Simulation summary

PBEsol ΔSCF on r²SCAN+rVV10 geometries run on amorphous HfO₂ with 6.7 OH groups/nm², surface Hf atom (bonded to 6 O, and to N of the adsorbate; 3.2 Å below the adsorbate-free surface's top heavy atom) beside intact adsorbed SiMe3(NMe2), adsorbate coverage of 0.84 per nm² (remark: its lab check passed, but had no case like this; one small patch, and a learned potential made the glass; its calibration, in a metal, may not carry over; less sure for a transition metal in a compound) finished: Hf 4f7/2 XPS peak position on a binding-energy scale zeroed at the adsorbate-free surface's vacuum level and calibrated with one measured line = 20.43 eV